Calculated properties

GGA-PBEsol run on zinc-blende gallium phosphide (space group F4̄3m, no. 216), (110) facet, 7.7 Å thick layer finished: electron affinity = 4.24 eV [measured: electron affinity 3.45 eV (single crystal, (110) face, cleaved surface, approximate preliminary value, photoemission)]
GGA-PBE run on RuNiSi₄ (space group C2/m, no. 12) finished: volume = 14.0 Å³ per atom
r²SCAN run on Co₂AsI (space group P6̄m2, no. 187) finished: density of states within about 0.2 eV of the Fermi level = 0.670 states/eV per atom, mean Fermi velocity = 3.205 10⁵ m/s
GGA-PBEsol run on Fe2CoPd (space group Cmcm) finished: density of states within about 0.2 eV of the Fermi level = 0.736 states/eV per atom, spin polarisation near the Fermi level = -56.74 %, largest spin moment on one atom = 2.686 μB
GGA-PBE run on HfSnO4 (space group Cmmm), neutral Sn vacancy, under +1.6% of biaxial strain in the (100) plane ({110} on the underlying tetragonal axes), 24-atom cell finished: mean outward shift of the defect site's first shell of neighbours = 0.238 Å, largest shift of a host atom = 0.491 Å
LDA run on TiSSe, substitutional As on the S site (As_S) in a sheet, 25% As substitution (remark: doubtful: the average over energy may be far from the value at the Fermi level itself, and can even change the other way) finished: density of states within about 0.4 eV of the Fermi level = 0.332 states/eV per atom
LDA run on CaAsP₂ (space group C2/m, no. 12) (remark: doubtful: it includes the strain energy of another functional's geometry) finished: energy of mixing from CaAs3 and CaP3 in the C2/m structure = 38.16 meV/atom
PET-OMat-S+D3(BJ) (machine-learned potential) run on Sc₂BiSbSe₄Te₂ (space group Cm, no. 8) finished: lowest optical phonon at the zone centre (negative if imaginary) = 45.99 cm⁻¹